We ran rev-vdW-DF2 on the reaction Mo((CH3)3CN)2* → Mo(CH3C(CH2)(CH3)N)((CH3)3CN)* + H* on Si-terminated Mo3Si(110) (remark: this method puts whole depositions too far uphill) and found that its reaction energy with each species adsorbed separately is 0.49 eV.
When the product complex of the gas-phase protolysis Rh(CH2CHCHCH2)Cp + N2H4 → Rh(CH2CHCHCH2)(NH2NH) + CpH (singlet) is calculated with ωB97X-D3(BJ), the H-C internuclear distance for the bond formed in going from reactants to products is 1.10 Å and the H–C Mayer BO (bond made in the reaction) is 0.91.
When the gas-phase dissociative electron attachment e⁻ + VCl3(SMe) → VCl2(SMe)⁻ + Cl is calculated with B2GP-PLYP-D3(BJ)//ωB97X-D3(BJ) (remark: not checked against measurements), the thermochemical onset at 0 K is 1.29 eV.
When the metal atom (of those within 4 Å) whose 1s level changes most at an O vacancy (charge +2) in amorphous InZnO_x (In/Zn = 1/1) is calculated with HSE06 ΔSCF on r2SCAN geometries (remark: not checked against measurements; a learned potential made the glass; without the cell's charged background, about 0.2 eV higher per unit of positive charge; some sites aren't minima in HSE06; some sites include a lasting rearrangement of the glass), the average In 3d binding energy shift for 7 sites occupied by In, with respect to the In average in the defect-free film is 0.11 eV, the ΔE_B(In 3d) relative to the In average in the defect-free film (minimum of 7 In sites) is -0.34 eV and the highest In 3d core-level shift among 7 In sites, relative to the mean In 3d binding energy of the defect-free film is 0.42 eV.
We ran GGA-PBEsol on tetragonal (P42/nmc) HfO2 with Al on 6.25% of the cation sites, Si on 3.12% of the cation sites and compensating vacancies on 1.56% of the O sites (stress-free, one quasi-random Hf29Al2SiO63 cell) (remark: the same calculation in r2SCAN+rVV10 missed its lab check; the tetragonal cell is distorted, and is tetragonal only on average) and found that its energy relative to the polar orthorhombic Pca2_1 phase is -24.3 meV per formula unit.
When the decomposition of adsorbed SiBr₂I to adsorbed SiBr₂ and adsorbed I on silicon-terminated TiSi(210) (indexed with b < c < a) is calculated with harmonic transition-state theory on rev-vdW-DF2 (remark: this method missed its lab check on barriers; no saddle, as the path falls straight to the products), the log10(k_f/s⁻¹) at 200 °C is 13.0, the log10(k_f/s⁻¹) at 300 °C is 13.1, the log10(k_f/s⁻¹) at 400 °C is 13.1 and the log10(k_rev/s⁻¹) at 300 °C, per site at unit coverages is 11.1.
We ran HSE06//r2SCAN+rVV10 on the removal of one surface atom as GeF2(g) on F/Ge(100), coverage 12.5 F nm⁻², adsorbed on the clean p(2×2) buckled-dimer reconstruction (periodic surface cell, 1.28 nm² in area) (remark: not checked against measurements; a rebuilt layer, which a real surface needn't reach; an upper bound) and found that its ΔE_removal at the most favorable site found, with any ligands drawn from the surface is 1.38 eV.
When the reaction C5H14NSi* + H2O → SiMe3(NMe2) + OH* at a full inhibitor layer of (dimethylamino)trimethylsilane (bound by SiMe3(NMe2) → SiC5H14N* + ½ H2; 1.9 per nm²) on clean (0001) surface of ruthenium (A = 1.57 nm², P = 10 Pa) is calculated with transition-state theory on r2SCAN+rVV10 (remark: this method missed its lab check on layers' densities and losses), the Arrhenius activation energy referenced to the adsorbed state at 250 °C is 0.87 eV, the lg(A/s⁻¹) for the forward reaction of the adsorbed reactant, T = 250 °C is 13.2, the log10 of the rate constant from the adsorbed state in s⁻¹ at 250 °C is 4.8, the log k_b (base 10, backward reaction, s⁻¹) at 250 °C is 5.8, the Arrhenius activation energy of the gaseous product's desorption step, 250 °C is 1.12 eV and the log10(ν_des / s⁻¹) of the gaseous product at 250 °C is 18.8.
When the gas-phase dissociation SF3⁻ → SF2 + F⁻ is calculated with ωB97M-V//ωB97X-D3(BJ) (remark: not checked against measurements), the dissociation energy (T = 0 K) is 2.06 eV.
When AlN (P6₃mc) (B4 structure, fully relaxed (pure) shear in the (112̄2)[1̄1̄23] system) is calculated with r2SCAN meta-GGA, the d(Al–N) of the most stretched bond at shear strain γ = 0% is 1.899 Å, the d(Al–N) of the most stretched bond at shear strain γ = 1.4% is 1.902 Å, the d(Al–N) of the most stretched bond at shear strain γ = 3.5% is 1.908 Å, the d(Al–N) of the most stretched bond at shear strain γ = 7% is 1.918 Å, the d(Al–N) of the most stretched bond at shear strain γ = 10.5% is 1.928 Å and the d(Al–N) of the most stretched bond at shear strain γ = 14% is 1.938 Å.
When the reaction O-AlMe2* + N2H4 → O-AlMe(NHNH2)* + CH4 (co-reactant's ligand exchange; following O-H* + AlMe3 → O-AlMe2* + CH4; the grafted Al is bonded to one O and one OH of the surface) on hydroxylated α-cristobalite SiO₂(101) with 4.9 single silanols per nm² (slab model with a 1.63 nm² lateral cell) is calculated with ωB97M-V//r2SCAN+rVV10 with a CCSD(T) cluster correction (remark: r2SCAN+rVV10 missed its lab check on barriers), the ΔE‡ (from the adsorbed state) is 1.10 eV, the TS energy vs. separated reactants is -0.01 eV and the E_b,rev referenced to the adsorbed products is 0.61 eV.
When a Zn atom (bonded to 4 O at 1.95 to 2.02 Å) in amorphous multicomponent oxide with In, Ga and Zn cations in a mole ratio of 4:2:3 (non-defective cell, melt-quench realization 5) is calculated with HSE06 on r2SCAN geometries (remark: such values missed their lab check; a learned potential made the glass), the ⁶⁷Zn C_Q is 19.4 MHz.
When initially bare Si0.5Ge0.5(100), with buckled dimers (p(2×2)), after adsorbing 9.8 Br per nm² (periodic surface cell, 1.23 nm² in area) is calculated with r2SCAN+rVV10 (remark: a rebuilt layer, which a real surface needn't reach; from a provisional projection; one random arrangement of the alloy), the mean ICOHP of the intact back bonds to Ge, Si before the modification (surface Ge bonded to 1 Br of the added atoms) is -4.71 eV and the mean ICOHP of the intact back bonds to Ge, Si after the modification (surface Ge bonded to 1 Br of the added atoms) is -5.06 eV.
We ran LAK + defect scattering theory on Si on the Ni site (Si_Ni) in Ni₂Si (Pnma) (4c nickel site, first neighbor a silicon atom 2.29 Å away) (remark: not checked against measurements) and found that its direction-averaged residual resistivity per atomic percent in the dilute limit is 21.3 μΩ cm per at.%.
When gaseous CHCl (name: chloromethylene) is calculated with r2SCAN-D4//ωB97X-D3(BJ) (remark: not checked against measurements; a ground state's spin is unsure), the VEA is 0.98 eV.
We ran r2SCAN+rVV10 on the ligand transfer F* + BCl3 → Cl* + BFCl2, which hands Cl to a top Ga atom (originally bonded to 3 F and 2 O; already with 2 Cl in place of as many F) on fluorinated β-Ga₂O₃(010) with 11.6×10¹⁴ F/cm² (periodic surface cell, 1.37 nm² in area) (remark: the ligand ends on another atom; the surface is metastable, as it has a lower form) and found that its ZPE correction to the reaction energy (separated reactants → separated products) is 0.02 eV.
When an In atom (bonded to 6 O; to 7 O without the defect; 2.37 Å from the defect) at an O vacancy holding one H (charge -1; as H on metal; the missing O was bonded to 3 In and 1 Zn; nearest metals Ga at 1.6 Å, In at 1.7 Å, In at 2.4 Å, Zn at 3.0 Å and In at 3.6 Å) in amorphous multicomponent oxide with In, Ga and Zn cations in a mole ratio of 2:1:1 is calculated with LAK on r2SCAN geometries (remark: such values missed their lab check, which had only other elements; a learned potential made the glass; metals trap two of the electrons, and in HSE06 such forms are almost never as stable as charge +1), the ¹¹⁵In NMR quadrupolar coupling parameter C_Q is 175 MHz.
We ran r2SCAN on r2SCAN+rVV10 geometries on an O atom (in C6H17HfN2O; bonded to H and Hf, and to Hf of the surface) of the adsorbed product of the step O-Hf(NEtMe)3* + H2O → O-Hf(NEtMe)2(OH)* + HNEtMe (earlier: Hf(NEtMe)4 binds at O-H and loses NEtMe as HNEtMe) on monoclinic HfO₂(001) hydroxylated to 7.6 bridged OH groups/nm² (θ = 0.95 nm⁻²) (remark: the product may have lower forms) and found that its atoms-in-molecules (AIM) charge on O in the ground state is -1.31 e, its q_Bader(O) with the core hole (hole charge included) is -0.82 e and its Bader electrons gained by the adsorbate upon core-hole creation (overestimates the charge transfer) is 0.19.
We ran LAK on r2SCAN geometries on an O atom (bonded to 3 In and 1 Zn at 2.11 to 2.17 Å) in amorphous phase of InGaZnO₄ (3 K/ps quench) (non-defective cell, melt-quench realization 3) (remark: such values missed their lab check; a learned potential made the glass) and found that its electric quadrupole coupling constant C_Q of the O-17 nucleus is 3.31 MHz.
When the Pd₂Si (202̄1) surface (P6̄2m) (outer planes as cut: Pd/Si/Pd/Pd2Si at depths of 0.0/0.1/0.4/0.5 Å) is calculated with optB88-vdW//rev-vdW-DF2 (remark: not checked against measurements), the vacuum work function is 5.07 eV. When Pd2Si (P-62m) is measured, the work function is 5.1 eV (approximate mid-value of reported values).
We ran r2SCAN meta-GGA on Cd on Zr's site in monoclinic ZrO2 (P21/c) (charge -2, atom: Zr with 7 O at 1.96 to 2.31 Å, 3.9 Å from the defect) and found that its QTAIM atomic charge of Zr in the ground state is 2.63 e and its shift in the QTAIM atomic charge of Zr from its value in the defect-free crystal is -0.03 e.
We ran rev-vdW-DF2 on Rh(CH₂CHCH)* dissociation to Rh* + CH₂CHCH* over Al/Rh-terminated RhAl(110) (remark: this method puts whole depositions too far uphill) and found that its reaction energy with each species adsorbed separately is 0.70 eV.
When AlN (wurtzite), Sc content 37.5% of cation sites (zero stress, single Al₃₀Sc₁₈N₄₈ SQS, homogeneous polarization switching via the nonpolar h-BN-like phase) is calculated with r2SCAN meta-GGA, the c-axis spontaneous polarization, half the polarization change on switching is 109.1 μC cm⁻².
We ran r2SCAN+rVV10//rev-vdW-DF2 on CH₃CO* dissociation into CH₃* and CO* on Pt(111) (remark: the same calculation in rev-vdW-DF2 missed its lab check) and found that its forward activation barrier from the adsorbed reactant is 1.38 eV.